When In2GaAlSb2As2 (space group Cm) (-1.6% uniaxial strain along [001]) is calculated with r2SCAN, the maximum first-shell bond length around aluminum is 2.719 Å and the mean strain normal to the load axis is 0.409 %.

We ran PBEsol+U on MoCs₂I₆ (space group P3̄m1, trigonal) and found that its calculated band-gap energy is 0.0 eV.

When Mn₅CrTi₆ (space group Cmmm, orthorhombic) is calculated with PBEsol, the magnetic moment is 0.1 μ_B/atom.

We ran r2SCAN on In₃BP₄ (space group Imm2, orthorhombic) (-2.4% biaxial strain parallel to (001)) and found that its maximum first-shell bond length around phosphorus is 2.594 Å and its perpendicular strain ε⊥ along the (001) normal is 2.238 %.

When silicon carbide (space group R3̄m, rhombohedral) is calculated with HSE06@PBE, the calculated Eg (direct) is 2.680 eV. When SiC (3C, F-43m) is measured, the smallest direct gap is 6.0 eV (298 K).

When Pd₁₂Cr (space group Im3̄, cubic) is calculated with PBEsol (remark: not the ground state), the lowest q = 0 optical phonon frequency ν_opt (minus sign if imaginary) is 77.59 cm-1.

We ran DD-r2SCANH on CuPbSeF (space group P4/nmm, tetragonal) and found that its calculated Eg (direct) is 1.896 eV.

When ordered SnZnTe₀.₇₅Se₁.₂₅ (space group Cmm2, orthorhombic) (Cmm2 ordered phase, 42% dissimilar pairs) is calculated with BEEF-vdW, the electronic density of states near the Fermi level (within about 0.4 eV) is 0.131 states/eV per atom.

When Ca₂SeF₂ (space group P3̄m1, trigonal) (in the Ca₂SF₂ lattice) is calculated with HSE06, the elastic constant C33 is 152.4 GPa, the elastic constant C44 is 53.32 GPa, the Hill-averaged Poisson ratio is 0.280, the isotropic aggregate VP is 6.080 km s⁻¹, the S-wave velocity of the polycrystalline material is 3.363 km s⁻¹ and the elastic Debye temperature θD is 430.2 K.

We ran GW (G₀W₀@HSE06) on HfSi₅N₈ (space group I4̄, tetragonal) (ε_biax = +3% in the (001) plane, all other strains zero) and found that its calculated Eg (direct) is 4.940 eV.

When Ni₇PtCoFe₃ (space group Pmmm, orthorhombic) is calculated with EAM (force field), the volume per atom is 11 Å³ per atom.

We ran MACE-MPA-0 (machine-learned potential) on HfZr3Co4Fe4In4 (space group P-43m) (remark: without LO-TO splitting) and found that its highest phonon wavenumber at q = 0 (without LO–TO splitting) is 211 cm-1.